Formula  Symmetry  Case  Theory  Remark  Result
Sn2TiSe4Te2  C2/m  at 4.5 GPa  optB86b-vdW  -  mean density of states in a window of roughly ±0.2 eV centred on EF 0.418 states/eV per atom
Au1 Ni1 Pb2  P-3m1  (10-10) in-plane biaxial strain of -3.6%, no out-of-plane cell relaxation  PBEsol  -  mean density of states in a window of roughly ±0.2 eV centred on EF 0.515 states/eV per atom; Fermi velocity averaged over the Fermi surface 7.399 10⁵ m/s; strain energy per atom 38.98 meV atom⁻¹; direction-averaged in-plane stress σip (positive for tension) -8.880 GPa
V4CrFe  P4/mmm  +2% biaxial strain in the (001) plane, other dimensions held  r2SCAN  -  mean density of states in a window of roughly ±0.2 eV centred on EF 0.687 states/eV per atom; strain energy per atom 16.27 meV atom⁻¹; direction-averaged in-plane stress σip (positive for tension) 10.08 GPa
BaSr2SnN  P4/mmm  -  r2SCAN  -  mean density of states in a window of roughly ±0.2 eV centred on EF 1.007 states/eV per atom; direction-averaged Drude plasma frequency 2.979 eV; intraband plasma frequency ωp (E ∥ ab) 2.631 eV; unscreened plasma frequency along c 3.575 eV; direction-averaged resistivity scaling figure of merit (ρ0λ) 19.71 10⁻¹⁶ Ω m²; basal-plane resistivity scaling figure of merit (ρ0λ) 23.99 10⁻¹⁶ Ω m²
Co2 Mo1  Immm  (001) biaxial strain, ε = +1%  BLYP  -  mean density of states in a window of roughly ±0.2 eV centred on EF 1.366 states/eV per atom; Fermi velocity averaged over the Fermi surface 2.702 10⁵ m/s; spin polarization near the Fermi level -38.31 %; largest atomic spin magnetic moment 0.641 μ_B
Al1 Ni4 Zn3  I4/mmm  P = 7.5 GPa  HSE03  -  mean density of states in a window of roughly ±0.2 eV centred on EF 0.290 states/eV per atom
Mg1 Rh4 Ti1 Zn2  P4/mmm  in the TiRh4Zn2Al lattice  PBEsol  -  mean density of states in a window of roughly ±0.2 eV centred on EF 0.367 states/eV per atom
Cu4 Sc1 Zn1  F-43m  -  HISS  -  mean density of states in a window of roughly ±0.2 eV centred on EF 0.361 states/eV per atom
Ti1 Zn2  P-3m1  in the ScZn2 lattice  PBEsol  -  mean density of states in a window of roughly ±0.2 eV centred on EF 0.692 states/eV per atom; direction-averaged Drude plasma frequency 2.700 eV; intraband plasma frequency ωp (E ∥ ab) 2.856 eV; unscreened plasma frequency along c 2.357 eV; direction-averaged resistivity scaling figure of merit (ρ0λ) 18.74 10⁻¹⁶ Ω m²; basal-plane resistivity scaling figure of merit (ρ0λ) 16.92 10⁻¹⁶ Ω m²
Hf1 In1  P21/m  in the NbIn lattice  PBEsol  -  mean density of states in a window of roughly ±0.2 eV centred on EF 0.799 states/eV per atom; Fermi velocity averaged over the Fermi surface 3.412 10⁵ m/s; direction-averaged Drude plasma frequency 4.070 eV; direction-averaged resistivity scaling figure of merit (ρ0λ) 12.19 10⁻¹⁶ Ω m²
Ag4 Cu1 Si1  P4/mmm  -  r2SCAN  -  mean density of states in a window of roughly ±0.2 eV centred on EF 0.345 states/eV per atom; direction-averaged Drude plasma frequency 6.305 eV; intraband plasma frequency ωp (E ∥ ab) 6.590 eV; unscreened plasma frequency along c 5.692 eV; direction-averaged resistivity scaling figure of merit (ρ0λ) 11.98 10⁻¹⁶ Ω m²; basal-plane resistivity scaling figure of merit (ρ0λ) 11.24 10⁻¹⁶ Ω m²
Ag3 Ga1 La1  Cm  -  r2SCAN+SOC  doubtful: it relaxed to a cell whose proportions differ from the given one's by over 8%  mean density of states in a window of roughly ±0.2 eV centred on EF 0.408 states/eV per atom
B19 MoRh  -  [100]–[001] shear strain: +4.5%  r2SCAN  -  mean density of states in a window of roughly ±0.2 eV centred on EF 0.718 states/eV per atom; Fermi velocity averaged over the Fermi surface 5.151 10⁵ m/s; strain energy per atom 9.832 meV atom⁻¹; τ 5.110 GPa
Ga1 In2 La3  P-3m1  ε = +1.5% along [11-20], all other strain components zero  PBEsol  -  mean density of states in a window of roughly ±0.2 eV centred on EF 0.630 states/eV per atom; strain energy per atom 1.922 meV atom⁻¹; longitudinal stress in uniaxial tension (+) or compression (−) 1.388 GPa
Ag1 Ta1 Zr1  P4/nmm  -  HSE06  -  mean density of states in a window of roughly ±0.2 eV centred on EF 0.740 states/eV per atom
Cu2 Ir1 Mg1  P4/mmm  -  r2SCAN  -  mean density of states in a window of roughly ±0.2 eV centred on EF 0.511 states/eV per atom; Fermi velocity averaged over the Fermi surface 5.252 10⁵ m/s
Co1 Pt1 Se4  P2/m  -  r2SCAN  -  mean density of states in a window of roughly ±0.2 eV centred on EF 0.287 states/eV per atom
delta′-niobium(III) nitride  -  uniaxial strain ∥ [1-100]: +1.5%  PBEsol  -  mean density of states in a window of roughly ±0.2 eV centred on EF 0.210 states/eV per atom; Fermi velocity averaged over the Fermi surface 4.764 10⁵ m/s; strain energy per atom 3.754 meV atom⁻¹; longitudinal stress in uniaxial tension (+) or compression (−) 7.550 GPa
Mo1 S2 Se2 Sn1  Pm  -  rVV10  -  mean density of states in a window of roughly ±0.2 eV centred on EF 0.334 states/eV per atom; isotropic shear modulus μ (Hill approximation) 20.10 GPa; polycrystalline Young's modulus (Hill) 50.58 GPa; Poisson's ratio from the Hill-averaged bulk and shear moduli 0.258
Ga1 Mg2 Sr1 Zn1  I4mm  -  HSE06  -  mean density of states in a window of roughly ±0.2 eV centred on EF 0.525 states/eV per atom
Cu1 Sb3 Zr2  P-4m2  -  HSE06  -  mean density of states in a window of roughly ±0.2 eV centred on EF 0.297 states/eV per atom
indium antimony telluride  Immm  P = 2 GPa  rev-vdW-DF2  -  mean density of states in a window of roughly ±0.2 eV centred on EF 0.296 states/eV per atom
Al3 As3 Bi2 In2  R3m  in the In2Al3As3Sb2 lattice  LDA  -  mean density of states in a window of roughly ±0.2 eV centred on EF 0.141 states/eV per atom
Cr1 Hf2 N1  R-3m  -  HSE03  -  mean density of states in a window of roughly ±0.2 eV centred on EF 0.373 states/eV per atom; spin polarization near the Fermi level 3.09 %; largest atomic spin magnetic moment 4.195 μ_B